{"compound": "Na7O3(OH)", "space_group": "R3m, No. 160", "system": "(11-20) slab", "method": "r2SCAN", "valence band maximum below the vacuum level [eV]": 3.01}
{"compound": "Pd6Sn2B", "space_group": "Fm-3m", "method": "r2SCAN", "calculated electronic band gap [eV]": 0.00}
{"compound": "Cd3ZnTe4", "space_group": "P3m1", "method": "r2SCAN+rVV10", "magnetic moment [Bohr magnetons per atom]": 0.00}
{"compound": "Be2SiO4", "space_group": "R-3", "method": "r2SCAN", "ΔHf [eV per atom]": -3.01, "experiment": "formation enthalpy -3.1823 eV/atom (298.15 K)"}
{"compound": "Be5Al6Ge5As16", "space_group": "P-4, No. 81", "method": "HSE06", "ΔHf [eV per atom]": -0.36}
{"compound": "LiZn5Ti12O30", "space_group": "Amm2", "system": "(010) surface", "method": "r2SCAN", "specific surface energy [J m-2]": 0.83}
{"compound": "CsHf2Ti4GaSi9Te2", "space_group": "Imm2, No. 44", "method": "r2SCAN+rVV10", "calculated density [g/cm3]": 6.16, "atomization energy per atom [eV per atom]": 5.16, "DOS at the Fermi level [per eV per atom]": 0.226}
{"compound": "Hf3TaNi4GaSn3", "space_group": "P-42m", "method": "r2SCAN", "bulk modulus B [GPa]": 147}